First-principles data

According to GGA-PBEsol, rhombohedral TiHgO$_{3}$ in R$\bar{3}$c (ε_[1$\bar{1}$00] = +1%, uniaxial) has a harmonic average of the effective mass of holes over crystal directions of 3.673 m_0, an energy difference ΔE with respect to the unstrained lattice of 0.733 meV/atom and a uniaxial stress (tension positive) of 2.223 GPa.
At the PBEsol+U level, rhombohedral FeY$_{2}$NaO$_{6}$ in R$\bar{3}$ shows a harmonic average of the effective mass of holes over crystal directions of 1.212 m_0 and a maximum spin magnetic moment on a single atom of 3.056 μB.
At the GGA-PBEsol level, rhombohedral AlScO$_{3}$ in R3c (ε_[1$\bar{1}$00] = -1%, uniaxial) shows a harmonic average of the effective mass of holes over crystal directions of 1.095 m_0, an energy difference ΔE with respect to the unstrained lattice of 0.873 meV/atom and a uniaxial stress (tension positive) of -2.878 GPa.
According to r2SCAN meta-GGA, rhombohedral CdZnGeSiO$_{6}$ in R3 (ε_[0001] = +1%, uniaxial) (remark: doubtful) has a harmonic average of the effective mass of holes over crystal directions of 2.344 m_0.